DFT results

formula & system & theory & remark & result \\
\hline
W(110) (clean surface) & H2 adsorbed on a full inhibitor layer of diethyl sulfide (bound by Et2S → C2H5S* + C2H5*; 2.7 per nm²), slab cell with a surface area of 1.48 nm² & r2SCAN+rVV10 & the reference surface relaxed to a lower form & shift in the slab cell's dipole moment caused by adsorption (positive end towards vacuum counted as positive) 0.01 e Å; work function change ΔΦ on adsorption 0.00 eV; ZPE correction to the adsorption energy 0.02 eV; entropy change on adsorption (harmonic approximation, 250 °C, 1 bar) -35 J/(mol K) \\
m-HfO$_{2}$($\bar{1}$11) with surface chlorine in both bridging (6.9 nm⁻²) and terminal (2.3 nm⁻²) positions & reaction Cl* + Hf(MeCp)2Me(OMe) → Me* + Hf(MeCp)2Cl(OMe) (Hf(MeCp)2Me(OMe) = methoxo(methyl)bis(methylcyclopentadienyl)hafnium), 1.31 nm² supercell, gas pressure 10 Pa & transition-state theory on r2SCAN+rVV10 & not checked against measurements; includes the strain of a crowded layer & E$_{a}$,des of the gaseous product at 250 °C (Arrhenius) 0.56 eV; log10(A$_{des}$ / s⁻¹) for the gaseous product at 250 °C 18.0; log10[k$_{des}$(product) (s⁻¹)] at 250 °C 12.6 \\
α-cristobalite SiO$_{2}$(101) surface with a single-silanol density of 4.9 nm⁻² & reaction O-H* + MoCl5 → O-MoCl4* + HCl at a full inhibitor layer of (dimethylamino)trimethylsilane (bound by SiMe3(NMe2) + H* → SiC3H9* + C2H7N; 2.5 per nm²), 1.63 nm² supercell, gas pressure 10 Pa & transition-state theory on rev-vdW-DF2//r2SCAN+rVV10 & not checked against measurements; with estimated vibrations & Arrhenius parameter E$_{a}$ for the rate constant from the adsorbed state at 400 °C 1.86 eV; log10 of the rate constant from the adsorbed state in s⁻¹ at 400 °C -3.2; log10 k$_{r}$ (reverse reaction, k$_{r}$ in s⁻¹) at 400 °C 9.0; base-10 logarithm of the reactive sticking coefficient, 400 °C -17.7 \\
Ru(0001) (clean surface) & reaction C8H20NSi* → CH2* + C7H18NSi* at a full inhibitor layer of butyl(dimethylamino)dimethylsilane (bound by SiMe2(nBu)(NMe2) → SiC8H20N* + ½ H2; 1.9 per nm²), slab cell with a surface area of 1.57 nm² & transition-state theory on rev-vdW-DF2//r2SCAN+rVV10 & r2SCAN+rVV10 missed its lab check on layers' densities and losses; faster ways of decomposing weren't searched; the product can fall back, so it assumes a further step that takes 1 s; the products may lie far above their lowest places; with estimated vibrations & base-10 logarithm of the per-site net rate in s⁻¹ at 150 °C, assuming no competing reactions 4.2; base-10 logarithm of the per-site net rate in s⁻¹ at 250 °C, assuming no competing reactions 3.3; base-10 logarithm of the per-site net rate in s⁻¹ at 350 °C, assuming no competing reactions 2.6; base-10 logarithm of the per-site net rate in s⁻¹ at 450 °C, assuming no competing reactions 2.1 \\
bare TiN(100) & reaction [C6H6N]* + ZnEt2 → Et* + [C6H6N]ZnEt (ZnEt2 = diethylzinc) at a full inhibitor layer of aniline (bound by aniline → C6H6N* + ½ H2; 4.5 per nm²), 1.78 nm² cell & rev-vdW-DF2//r2SCAN+rVV10 & not checked against measurements & reaction energy to the adsorbed products, relative to the separated reactants 1.84 eV; ΔE$_{rxn}$ (separated reactants → separated products) 1.79 eV \\
Cu(111) (clean surface) & reaction CCTBA → Co2(CO)5(C6H10)* + CO* (CCTBA = dicobalt hexacarbonyl tert-butylacetylene) at a full inhibitor layer of aniline (bound by aniline → C6H6N* + ½ H2; 5.4 per nm²), less one molecule per cell,, 1.48 nm² supercell, gas pressure 10 Pa & transition-state theory on r2SCAN+rVV10 & not checked against measurements; a higher saddle may lie on the way; a surface atom is drawn up, over an unknown barrier; an unconfirmed saddle; with estimated vibrations & Arrhenius parameter E$_{a}$ for the rate constant from the adsorbed state at 250 °C 2.97 eV; log10 of the prefactor of the reaction from the adsorbed state in s⁻¹ at 250 °C 14.6; log10 of the rate constant from the adsorbed state in s⁻¹ at 250 °C -14.0; log10 of the site-normalized forward reaction rate in s⁻¹ at 250 °C, treating the reaction as irreversible -22.3 \\
Mo(110)-(2×1)-O (0.5 ML, threefold hollow sites) & reaction [C4H9S]* + Hf(NMe2)4 → NMe2* + [C4H9S]Hf(NMe2)3 (Hf(NMe2)4 = tetrakis(dimethylamido)hafnium) at a full inhibitor layer of butanethiol (bound by BuSH → C4H9S* + ½ H2; 5.0 per nm²), less one molecule per cell,, slab cell with a surface area of 1.82 nm² & rev-vdW-DF2//r2SCAN+rVV10 & not checked against measurements; a higher saddle may lie on the way; an inhibitor lifts off the surface, over an unknown barrier; from a constrained structure, not a true saddle; the reference layer relaxed to a lower form & transition-state level, with the zero of energy at the separated reactants 2.63 eV; activation barrier from the adsorbed state 3.24 eV \\
bare WC(0001), ending in W & reaction Ru(dmbd)(CO)3 → C9H9O3Ru* + H* (by C-H scission; Ru(dmbd)(CO)3 = tricarbonyl(2,3-dimethylbutadiene)ruthenium), 0.88 nm² cell & rev-vdW-DF2//r2SCAN+rVV10 & not checked against measurements & reaction energy from the separated reactants to the adsorbed products, with the surface annealed -5.96 eV \\